DFT results

Task: estimate the RPBE result for a single Mo adatom at a close-packed step on vicinal Cu(100) (remark: the same calculation in r2SCAN+rVV10 missed its lab check on metal adatoms; the adatom is metastable, as it's lower once it enters or rearranges the surface).
Answer: adsorption energy at the step foot, relative to the free atom (negative = bound) -2.718 eV

Task: estimate the RPBE result for the Cu monomer at an A step (square microfacet) on Rh(111) (remark: the same calculation in r2SCAN+rVV10 missed its lab check on metal adatoms).
Answer: adsorption energy at the step foot, relative to the free atom (negative = bound) -3.253 eV